First-principles data

compound & symmetry & functional & remark & result \\
\hline
Ag2Ga2Se3S & C2 & r²SCAN & - & electric field gradient (EFG) V$_{zz}$ at sulfur nuclei -9.02 ×10²¹ V/m²; (V$_{xx}$ − V$_{yy}$)/V$_{zz}$ at the S site 0.67; modulus of the sulfur nuclear quadrupole coupling e²Qq/h 15.1 MHz; highest-frequency S NQR line 8.12 MHz \\
triclinic radium bismuth fluoride RaBi$_{2}$F$_{12}$ & #1 & r²SCAN & - & density of states effective mass of holes 15 m₀; VB effective density of states at room temperature 1.5e+21 per cm³; energy separation between the two highest valence bands 0.03 eV \\
trigonal cesium lutetium niobium chloride CsLuNb$_{6}$Cl$_{18}$ & #163 & HSE & - & computed lowest direct bandgap 1.46 eV; computed band gap with SOC 1.45 eV \\
Rb3Zn2VF9 & P-3m1 & r2SCAN+U & - & absolute difference between majority- and minority-spin VBM energies 3.75 eV; energy separation between the spin-up and spin-down conduction band minima 0.14 eV \\
rhombohedral bismuth iron oxide BiFeO$_{3}$ & #148 & r2SCAN+U & - & electron effective mass 4.10 m₀ \\
triclinic C$_{6}$H$_{6}$BIO$_{2}$ & #2 & r2SCAN+rVV10 shifted to the HSE06 gap & - & static refractive index n(0) 1.82; optical dielectric constant 3.32; real part of the complex refractive index at 589 nm 1.87; static electronic birefringence 0.419; birefringence Δn at 589 nm 0.471; V-number 22 \\
tetragonal La-Mg-Ga compound LaMg$_{2}$Ga$_{2}$ & #123 & r²SCAN & - & NN Ga–Ga separation 2.46 Å; Mg–Ga nearest-neighbor distance 2.81 Å; La–Ga nearest-neighbor distance 3.34 Å \\
Co2(OH)3Br & C2/m & r2SCAN+U & - & m*$_{h}$,b 1.4 m₀; effective mass of holes at 10° to the bc-plane normal 3.6 m₀; m$_{h}$ at 10° to [001] 4.1 m₀ \\
Rb2YUSe4 & P2/m & r2SCAN+rVV10 & - & saturation magnetisation μ_0M_s 0.14 T \\
hexagonal La-Pt-Ga compound LaPt$_{2}$Ga & #194 & r²SCAN & - & spectral width of the hyperbolic regime 0.00 eV; average interband dielectric loss factor ε″ over the 800–2500 nm band 38 \\
tetragonal lanthanum nickel phosphide LaNi$_{4}$P$_{2}$ & #136 & r²SCAN & - & Ni–P nearest-neighbor distance 2.31 Å; La–P nearest-neighbor distance 2.88 Å \\
Ta5W3 & P4/mmm & r²SCAN & - & computed band gap with SOC 0.00 eV \\
monoclinic thallium promethium dysprosium sulfide Tl$_{3}$PmDy$_{2}$S$_{6}$ & #12 & r2SCAN+rVV10 shifted to the HSE06 gap & 4f levels left out & computed absorption onset relative to the band gap 0.93 eV; photon energy at which the direct absorption coefficient reaches 10 μm⁻¹ 3.68 eV; direct-transition absorption coefficient α(589 nm) 0.00 per μm; maximum theoretical PV efficiency for a 0.5-micrometer-thick absorber (direct absorption only) 2.4 % \\
triclinic K$_{2}$GeSe$_{2}$S & #2 & r2SCAN+rVV10 & - & formation energy relative to the convex hull 0.0 meV atom⁻¹; energy of cohesion 3.44 eV/atom; D$_{calc}$ 3.16 g/cc \\
Au3Sb2Te2 & P-1 & r2SCAN+rVV10 & - & ΔH$_{f}$ 0.0 eV/atom \\
cubic MoSeI & #216 & r²SCAN & - & Mo 4d orbital occupancy per atom 5.2; occupied Mo 4d band center relative to the valence band maximum -2.28 eV; Se 4p orbital occupancy per atom 4.2; occupied Se 4p band center relative to the valence band maximum -3.43 eV; I 5p orbital occupancy per atom 5.2; occupied I 5p band center relative to the valence band maximum -3.12 eV \\
tetragonal Y-Ag-Al compound Y$_{6}$AgAl & #139 & r²SCAN & - & unscreened plasma frequency 1.94 eV; square root of the mean-square Fermi velocity 2.64 ×10⁵ m/s; product of resistivity and mean free path 38.7 ×10⁻¹⁶ Ω m²; smallest principal plasma frequency 0.55 eV; largest principal plasma frequency 2.34 eV; ρλ product along the best axis 26.8 ×10⁻¹⁶ Ω m² \\
trigonal ordered SnI$_{1.75}$Br$_{0.25}$ & #156 & r2SCAN+rVV10 & - & Sn 5s orbital occupancy per atom 2.0; occupied Sn 5s band center relative to the valence band maximum -5.50 eV; Sn 5p orbital occupancy per atom 1.6; I 5p orbital occupancy per atom 5.2; occupied I 5p band center relative to the valence band maximum -2.22 eV; Br 4p orbital occupancy per atom 5.3 \\
orthorhombic scandium palladium germanide ScPdGe & #62 & r²SCAN & - & average Sc Bader charge 1.61 e; average Pd Bader charge -0.96 e; average Ge Bader charge -0.66 e \\
rhombohedral Mo$_{3}$S$_{3}$I & #148 & r²SCAN & - & ΔH$_{f}$ -0.7 eV/atom \\
hexagonal lead tantalum sulfide PbTaS$_{2}$ & #194 & r²SCAN & - & average Pb Bader charge 0.38 e; average Ta Bader charge 1.72 e; average S Bader charge -1.05 e \\
La3Ni3Bi & P63/m & r²SCAN & - & DOS at the Fermi level (SOC included) 0.47 per eV per atom \\
K3LiU2Se6 & C2/m & r2SCAN+rVV10 & - & U–Se nearest-neighbor distance 2.84 Å; Li–Se nearest-neighbor distance 2.93 Å; K–Se nearest-neighbor distance 3.23 Å \\
Sc4CS3 & Cmmm & r²SCAN & - & cell volume per atom 17 Å3/atom \\